bare Cu(100), tricarbonyl(trimethylenemethane)ruthenium adsorbed, 1.01 nm² cell
functional: r2SCAN+rVV10
remark: the adsorbed molecule has a nearly broken bond
nearest-neighbor distance from the molecule's C to surface Cu: 2.05 Å
nearest-neighbor distance from the molecule's Ru to surface Cu: 2.58 Å
maximum Ru-C bond elongation upon adsorption: 119 %
net Bader charge of the adsorbed molecule: -0.93 e

unpassivated a-HfO2 slab without adsorbates, Mo(CO)6 adsorbed, 1.19 nm² supercell
functional: rev-vdW-DF2//r2SCAN+rVV10
remark: this method missed its lab check on desorption; one patch of a glass that a learned potential made
molecular E_ads, negative for exothermic adsorption: -0.84 eV

amorphous Al2O3 film surface with an areal OH density of 7.2/nm², bis(2,4-dimethylpentadienyl)ruthenium adsorbed, 2.22 nm² supercell
functional: transition-state theory on rev-vdW-DF2//r2SCAN+rVV10
remark: not checked against measurements; one patch of a glass that a learned potential made; the slab has a lower form
Arrhenius activation energy for molecular desorption (250 °C): 0.88 eV
lg(k_des/s⁻¹), molecular desorption, T = 150 °C: 7.3
lg(k_des/s⁻¹), molecular desorption, T = 250 °C: 9.3
lg(k_des/s⁻¹), molecular desorption, T = 350 °C: 10.7
lg(k_des/s⁻¹), molecular desorption, T = 450 °C: 11.6

bare tungsten(110), tris(dimethylamino)silane adsorbed on a full inhibitor layer of aniline (bound by aniline → C6H6N* + ½ H2; 2.7 per nm²), less one molecule per cell,, 1.48 nm² supercell
functional: transition-state theory on rev-vdW-DF2//r2SCAN+rVV10
remark: not checked against measurements; with estimated vibrations
Arrhenius activation energy for molecular desorption (250 °C): 0.82 eV
lg(k_des/s⁻¹), molecular desorption, T = 150 °C: 8.5
lg(k_des/s⁻¹), molecular desorption, T = 250 °C: 10.4
lg(k_des/s⁻¹), molecular desorption, T = 350 °C: 11.7

a-Si2N2O with mixed termination (1.7 NH2 + 3.4 OH + 3.4 NH per nm²), reaction N-H* + Ru(EtCp)2 → N-Ru(EtCp)* + EtCpH (Ru(EtCp)2 = bis(ethylcyclopentadienyl)ruthenium) at a full inhibitor layer of (dimethylamino)trimethylsilane (bound by SiMe3(NMe2) + H* → SiC3H9* + C2H7N; 2.5 per nm²), less one molecule per cell,, 10 Pa gas pressure, 1.18 nm² cell
functional: transition-state theory on HSE06-D3(BJ)//r2SCAN+rVV10
remark: not checked against measurements; its edge-sharing tetrahedra may be unusually reactive; one patch of a glass that a learned potential made; the slab has a lower form; with estimated vibrations
log10 k_fwd (k_fwd in s⁻¹, adsorbed reactant) at 250 °C: -15.3

bare ruthenium(0001), triisobutylaluminium adsorbed on a full inhibitor layer of butanethiol (bound by BuSH → C4H9S* + ½ H2; 5.7 per nm²), less one molecule per cell,, 10 Pa gas pressure, 1.57 nm² cell
functional: transition-state theory on r2SCAN+rVV10
remark: not checked against measurements; with estimated vibrations
log10 of the equilibrium fractional coverage by the intact molecule at 250 °C, ignoring reactions: -8.7

amorphous SiO2 film surface with an areal OH density of 4.1/nm², reaction O-H* + MoCl5 → O-MoCl4* + HCl at a full inhibitor layer of (dimethylamino)dimethyl(octyl)silane (bound by SiMe2(nOct)(NMe2) + H* → SiC10H23* + C2H7N; 2.8 per nm²), less one molecule per cell,, 10 Pa gas pressure, 1.45 nm² cell
functional: transition-state theory on rev-vdW-DF2//r2SCAN+rVV10
remark: not checked against measurements; one patch of a glass that a learned potential made; the reference layer relaxed to a lower form; the slab has a lower form; with estimated vibrations
Arrhenius activation energy referenced to the adsorbed state at 400 °C: 0.61 eV
log10 k_fwd (k_fwd in s⁻¹, adsorbed reactant) at 400 °C: 6.1
log10 of the rate constant of the reverse reaction in s⁻¹ at 400 °C: 9.9
base-10 logarithm of the reactive sticking coefficient, 400 °C: -7.0

4H-SiC(0001) surface with each outermost Si atom capped by a single H, reaction Si-H* + Hf(NEtMe)4 → Si-Hf(NEtMe)3* + HNEtMe (Hf(NEtMe)4 = tetrakis(ethylmethylamido)hafnium), 10 Pa gas pressure, 1.56 nm² cell
functional: transition-state theory on HSE06-D3(BJ)//r2SCAN+rVV10
remark: r2SCAN+rVV10 missed its lab check on sticking probabilities; a lower path may exist; on the hexagonally stacked one of this polytype's two terraces; the saddle may be that of another motion
Arrhenius activation energy referenced to the adsorbed state at 250 °C: 1.67 eV
log10 k_fwd (k_fwd in s⁻¹, adsorbed reactant) at 250 °C: -6.0
log10 of the rate constant of the reverse reaction in s⁻¹ at 250 °C: 1.0
base-10 logarithm of the reactive sticking coefficient, 250 °C: -17.7

clean CoSi2(111) surface with Si-Co-Si trilayer termination, reaction MoO2Cl2 → MoO2Cl* + Cl* at a full inhibitor layer of butanethiol (bound by BuSH → C4H9S* + H*; 3.6 per nm²), less one molecule per cell,, 1.10 nm² supercell
functional: r2SCAN+rVV10
remark: not checked against measurements
ETS − E(separated reactants): -2.16 eV
barrier height measured from the adsorbed state: 0.28 eV
ETS(inhibited) − ETS(uninhibited), each at its best site: 1.12 eV
reaction energy before product desorption, relative to the separated reactants: -2.30 eV

clean TiSi2(001) with the C54 structure, H2 adsorbed on a full inhibitor layer of aniline (bound by aniline → C6H6N* + H*; 4.5 per nm²), 1.57 nm² supercell
functional: r2SCAN+rVV10
remark: the slab has a lower form
supercell dipole moment change due to adsorption, positive when the positive end points to the vacuum: 0.01 e Å
work function change upon adsorption: -0.02 eV
ΔZPE for adsorption: 0.14 eV
entropy change upon adsorption within the harmonic approximation, T = 250 °C, p = 1 bar: -118 J/(mol K)

Si(100)(2×1) saturated with one NH2/H pair per dimer (all NH2 on one side of the row), reaction Si-H* + HfCp(NMe2)3 → Si-Hf(C5H5)(NMe2)2* + HNMe2 (HfCp(NMe2)3 = (cyclopentadienyl)tris(dimethylamido)hafnium), 1.18 nm² supercell
functional: HSE06-D3(BJ)//r2SCAN+rVV10
remark: not checked against measurements
reaction energy before product desorption, relative to the separated reactants: -0.39 eV
energy of the separated products relative to the separated reactants: -0.17 eV
product desorption energy: 0.22 eV

pristine (100) surface of TiN, tricarbonyl(trimethylenemethane)ruthenium adsorbed on a full inhibitor layer of octylphosphonic acid (bound by OctPO3H2 → PC8H18O3* + ½ H2; 5.0 per nm²), 10 Pa gas pressure, 1.78 nm² cell
functional: transition-state theory on r2SCAN+rVV10
remark: not checked against measurements; with estimated vibrations
log10 of the equilibrium fractional coverage by the intact molecule at 250 °C, ignoring reactions: -9.6

hydroxylated m-ZrO2(-111) with 4.5 bridging OH/nm², reaction O-H* + MoCl5 → O-MoCl4* + HCl at a full inhibitor layer of butanal (bound by butanal + H* → C4H9O*; 3.0 per nm²), less one molecule per cell,, 1.33 nm² supercell
functional: r2SCAN+rVV10
Bader partial charge on the reacting O atom in the transition-state structure: -1.10 e
Bader partial charge on the reacting H atom in the transition-state structure: 0.53 e
Bader partial charge on the reacting Mo atom in the transition-state structure: 2.18 e
Bader partial charge on the reacting Cl atom in the transition-state structure: -0.59 e

amorphous Si3N4 surface with 4.3 NH2 nm⁻² and 4.3 NH nm⁻², reaction [C6H5O]* + HfCl4 → Cl* + [C6H5O]HfCl3 at a full inhibitor layer of phenol (bound by phenol → C6H5O* + H*; 1.7 per nm²), 10 Pa gas pressure, 1.16 nm² cell
functional: transition-state theory on r2SCAN+rVV10
remark: not checked against measurements; its edge-sharing tetrahedra may be unusually reactive; one patch of a glass that a learned potential made; the slab has a lower form; with estimated vibrations
log10 of the attempt frequency for reaction from the adsorbed state in s⁻¹ at 250 °C: 13.1
log10 k_fwd (k_fwd in s⁻¹, adsorbed reactant) at 250 °C: -7.5

native oxide of tungsten, modeled as amorphous WO3 with 4.1 OH per nm², reaction C5H13O3Si* + H2 → C5H14O3Si + H* at a full inhibitor layer of trimethoxy(propyl)silane (bound by Si(nPr)(OMe)3 + H* → SiC5H13O2* + CH4O; 2.0 per nm²), 1.46 nm² supercell
functional: HSE06-D3(BJ)//r2SCAN+rVV10
remark: r2SCAN+rVV10 missed its lab check on layers' densities and losses; one patch of a glass that a learned potential made; the adsorbed and transition states count from slightly different forms of the surface; the reference surface relaxed to a lower form
barrier height measured from the adsorbed state: 2.07 eV

bare platinum(111), reaction C6H15O3Si* + H2O → Si(nPr)(OMe)3 + OH* at a full inhibitor layer of trimethoxy(propyl)silane (bound by Si(nPr)(OMe)3 → SiC6H15O3* + ½ H2; 1.8 per nm²), 10 Pa gas pressure, 1.67 nm² cell
functional: transition-state theory on r2SCAN+rVV10
remark: this method missed its lab check on layers' densities and losses
log10[k_des(product) (s⁻¹)] at 250 °C: 6.4
base-10 logarithm of the reactive sticking coefficient, 250 °C: -12.9